First-principles data

Bi2OCl2F2(001) surface (#12)
functional: r²SCAN+rVV10
ionization potential: 7.49 eV